r2SCAN+rVV10 predicts that CuMg2I6 in C2/m, monoclinic has a density of 4.956 g/cm³, a mean distance to the nearest neighbour of 2.848 Å, a lattice constant a of 18.18 Å, a lattice constant b of 4.044 Å, a lattice constant c of 8.198 Å and a β of the conventional cell of 103.7 °. r2SCAN gives MgS in R3m a density of 2.063 g/cm³, a mean distance to the nearest neighbour of 2.450 Å, a lattice constant a of 4.019 Å, a lattice constant c of 29.20 Å and a mean distance from the Mg site to its 4 nearest neighbours of 2.452 Å. In experiments on MgS (cubic, Fm-3m), the density is 2.68 g/cm³ (298 K).